Calculated properties

compound	system	functional	remark	result
GaN:Ca,Ti (16.7 and 16.7 cat%, respectively), layered hexagonal structure with the layers fixed flat	wz (0001) in-plane lattice, ε∥ = +2%, 1 SQS, Ga32Ca8Ti8N48	r²SCAN+rVV10	not checked against measurements	lattice constant a 3.366 Å; lattice constant c 4.753 Å
vitreous LaAlO3	one He atom, at one cell's bottleneck, in a ring of 2 Al, 2 La and 4 O atoms, centred 1.2 Å from the nearest atom of the undisturbed glass, closest contact He to O 2.18 Å	r²SCAN+rVV10	a learned potential made the glass; bonds of the glass change	length of the hop over the barrier 4.4 Å; largest net move of an atom of the glass in the hop over the barrier 0.2 Å; barrier of that single hop from its shallower side (at coarser settings) 0.59 eV; barrier of that single hop from its deeper side (at coarser settings) 0.99 eV
regular near-interface Si–Si bond in SiO2/Si(001) model 3	1.6 Å into the Si from interface 1, total charge 0, reaction: Si-Si + H2S → Si-SH + H-Si	r2SCAN	one path at one site in one model; an end point may not be fully relaxed; the products have a lower arrangement; not checked against measurements	reaction energy (final less initial state) 1.06 eV
amorphous In-Ga-Zn oxide (In:Ga:Zn = 1:1:4)	O atom (bonded to 1 In, 1 Ga and 2 Zn; 2.84 Å from the defect) at interstitial H (charge +1; as a hydroxyl; nearest metals Zn at 2.4 Å, Zn at 2.4 Å, Zn at 2.4 Å, Zn at 2.6 Å and In at 2.7 Å)	r2SCAN	not checked against measurements; a learned potential made the glass; includes a lasting rearrangement of the glass; without the cell's charged background, about 0.2 eV higher per unit of positive charge; with the core hole its sign may differ	initial-state O 1s binding-energy shift (relative to its element's mean in the defect-free film) 0.19 eV; initial-state O 1s binding-energy shift (relative to the same atom without the defect) -0.12 eV